## Ge:O (Fd-3m, [O] = 6.8×10²⁰ cm⁻³, 1.56% of Ge sites), periodic array of neutral dopants, at the undoped r2SCAN lattice, site symmetry mm2, no spin-orbit coupling, conduction band edge taken at L
LAK on r2SCAN geometries results
remark: not checked against measurements; another form is close in energy, and other methods may prefer it; other states lie between the host-like edges
calculated change in the band gap on doping (between the host-like band edges): 0.012 eV

## MgZnO2(Pmc21):Nb_Mg 6.25%, 1.3×10²¹ cm⁻³, ordered alloy, periodic array of neutral dopants, at the undoped r2SCAN lattice, no spin-orbit coupling
HSE06 on r2SCAN geometries results
remark: this method missed its lab check
calculated change in the band gap on doping (between the host-like band edges): -0.142 eV

## Bi-doped ZnO (P63mc, 6.25% of Zn sites substituted, 2.6×10²¹ cm⁻³), periodic array of neutral dopants, at the undoped r2SCAN lattice, no spin-orbit coupling
TASK on r2SCAN geometries results
remark: the same calculation in HSE06 missed its lab check
calculated change in the band gap on doping (between the host-like band edges): 0.434 eV

## Cl-doped anatase TiO2 (I41/amd) with 3.12% of the O sites substituted (1.8×10²¹ cm⁻³), periodic array of neutral dopants, at the undoped r2SCAN lattice, site symmetry m, no spin-orbit coupling
DFT (r2SCAN) results
remark: the same calculation in HSE06 missed its lab check
calculated change in the band gap on doping (between the host-like band edges): 0.199 eV

## Ge-doped BAs (F-43m, 6.25% of As sites substituted, 2.3×10²¹ cm⁻³), periodic array of neutral dopants, at the undoped r2SCAN lattice, no spin-orbit coupling
LAK on r2SCAN geometries results
remark: the same calculation in HSE06 missed its lab check
calculated change in the band gap on doping (between the host-like band edges): -0.098 eV

## Ce-doped anatase TiO2 (I41/amd) with 6.25% of the Ti sites substituted (1.8×10²¹ cm⁻³), periodic array of neutral dopants, at the undoped r2SCAN lattice, no spin-orbit coupling
DFT (r2SCAN) results
remark: the same calculation in HSE06 missed its lab check; other states lie between the host-like edges
calculated change in the band gap on doping (between the host-like band edges): 0.058 eV

## N-doped InAs (F-43m, 5.6×10²⁰ cm⁻³, 3.12% of As sites substituted), periodic array of neutral dopants, at the undoped r2SCAN+rVV10 lattice, no spin-orbit coupling
TASK on r2SCAN geometries results
remark: the same calculation in HSE06 missed its lab check
calculated change in the band gap on doping (between the host-like band edges): -0.320 eV

## cubic ZnS (F-43m) with Cl at 1.56% of the S positions and a dopant density of 4.0 × 10²⁰ /cm³, periodic array of neutral dopants, at the undoped r2SCAN lattice, no spin-orbit coupling
TASK on r2SCAN geometries results
remark: the same calculation in HSE06 missed its lab check
calculated change in the band gap on doping (between the host-like band edges): -0.052 eV

## In2O3:H (Ia-3, [H] = 4.8×10²⁰ cm⁻³, 1.04% of O sites), periodic array of neutral dopants, at the undoped r2SCAN lattice, no spin-orbit coupling
LAK on r2SCAN geometries results
remark: the same calculation in HSE06 missed its lab check
calculated change in the band gap on doping (between the host-like band edges): 0.109 eV

## GaN in the P63mc structure containing 6.1×10²⁰ zirconium impurities per cubic centimeter on 1.39% of the gallium lattice positions, periodic array of neutral dopants, at the undoped r2SCAN lattice, no spin-orbit coupling
LAK on r2SCAN geometries results
remark: the same calculation in HSE06 missed its lab check
calculated change in the band gap on doping (between the host-like band edges): 0.039 eV

## GaAs (F-43m) with Sn on 3.12% of the As sites (6.9×10²⁰ cm⁻³), periodic array of neutral dopants, at the undoped r2SCAN lattice, no spin-orbit coupling
HSE06 on r2SCAN geometries results
remark: this method missed its lab check
calculated change in the band gap on doping (between the host-like band edges): -0.181 eV

## wurtzite CdS (P63mc) with I on 6.25% of the S sites (1.2×10²¹ cm⁻³), periodic array of neutral dopants, at the undoped r2SCAN+rVV10 lattice, no spin-orbit coupling
HSE06 on r2SCAN geometries results
remark: this method missed its lab check
calculated change in the band gap on doping (between the host-like band edges): -0.144 eV

## 3C-SiC (space group F-43m) doped with 3.0×10²¹ cm⁻³ Be occupying 6.25% of the Si sites, periodic array of neutral dopants, at the undoped r2SCAN lattice, site symmetry -43m, no spin-orbit coupling
TASK on r2SCAN geometries results
remark: the same calculation in HSE06 missed its lab check; another form is close in energy, and other methods may prefer it
calculated change in the band gap on doping (between the host-like band edges): -0.024 eV

## Sn-doped GaP (F-43m, 6.25% of Ga sites substituted, 1.5×10²¹ cm⁻³), periodic array of neutral dopants, at the undoped r2SCAN lattice, no spin-orbit coupling
DFT (r2SCAN) results
remark: the same calculation in HSE06 missed its lab check
calculated change in the band gap on doping (between the host-like band edges): -0.069 eV

## MgZnO2 (Pmc21) with Nb on 3.12% of the Zn sites (6.6×10²⁰ cm⁻³), ordered alloy, periodic array of neutral dopants, at the undoped r2SCAN lattice, no spin-orbit coupling
TASK on r2SCAN geometries results
remark: the same calculation in HSE06 missed its lab check
calculated change in the band gap on doping (between the host-like band edges): -0.042 eV

## Zn-doped SiGe (F-43m, 7.3×10²⁰ cm⁻³, 3.12% of Si sites substituted), ordered alloy, periodic array of neutral dopants, at the undoped r2SCAN lattice, no spin-orbit coupling
TASK on r2SCAN geometries results
remark: the same calculation in HSE06 missed its lab check
calculated change in the band gap on doping (between the host-like band edges): -0.188 eV

## MgZnO2 (Pmc2₁) with 3.12% Mo on the Zn site, 6.6×10²⁰ Mo atoms/cm³, ordered alloy, periodic array of neutral dopants, at the undoped r2SCAN lattice, site symmetry 1, no spin-orbit coupling
LAK on r2SCAN geometries results
remark: the same calculation in HSE06 missed its lab check; another form is close in energy, and other methods may prefer it
calculated change in the band gap on doping (between the host-like band edges): 0.036 eV

## Si-doped InSb (F-43m, 9.0×10²⁰ cm⁻³, 6.25% of Sb sites substituted), periodic array of neutral dopants, at the undoped r2SCAN+rVV10 lattice, no spin-orbit coupling
LAK on r2SCAN geometries results
remark: the same calculation in HSE06 missed its lab check
calculated change in the band gap on doping (between the host-like band edges): 0.000 eV

## Ge-doped GaSb (F-43m, 5.5×10²⁰ cm⁻³, 3.12% of Ga sites substituted), periodic array of neutral dopants, at the undoped r2SCAN+rVV10 lattice, no spin-orbit coupling
TASK on r2SCAN geometries results
remark: the same calculation in HSE06 missed its lab check
calculated change in the band gap on doping (between the host-like band edges): -0.071 eV

## InGaZnO4 (R3m) with Ge on 4% of the Ga sites (4.9×10²⁰ cm⁻³), crystal with Ga and Zn in separate layers, periodic array of neutral dopants, at the undoped r2SCAN lattice, no spin-orbit coupling
TASK on r2SCAN geometries results
remark: the same calculation in HSE06 missed its lab check
calculated change in the band gap on doping (between the host-like band edges): -0.062 eV

## Si-doped InAlP2 (P-4m2, 3.12% of Al sites substituted, 3.4×10²⁰ cm⁻³), ordered alloy, periodic array of neutral dopants, at the undoped r2SCAN lattice, no spin-orbit coupling
DFT (r2SCAN) results
remark: the same calculation in HSE06 missed its lab check
calculated change in the band gap on doping (between the host-like band edges): -0.027 eV

## Br-doped CdTe (F-43m, 4.5×10²⁰ cm⁻³, 3.12% of Te sites substituted), periodic array of neutral dopants, at the undoped r2SCAN+rVV10 lattice, no spin-orbit coupling
TASK on r2SCAN geometries results
remark: the same calculation in HSE06 missed its lab check
calculated change in the band gap on doping (between the host-like band edges): -0.061 eV

## Li-doped ZnTe (F-43m, 2.8×10²⁰ cm⁻³, 1.56% of Zn sites substituted), periodic array of neutral dopants, at the undoped r2SCAN+rVV10 lattice, no spin-orbit coupling
DFT (r2SCAN) results
remark: the same calculation in HSE06 missed its lab check
calculated change in the band gap on doping (between the host-like band edges): 0.005 eV

## Zr-doped GaAs (F-43m, 6.25% of Ga sites substituted, 1.4×10²¹ cm⁻³), periodic array of neutral dopants, at the undoped r2SCAN lattice, no spin-orbit coupling
DFT (r2SCAN) results
remark: not checked against measurements
calculated change in the band gap on doping (between the host-like band edges): 0.349 eV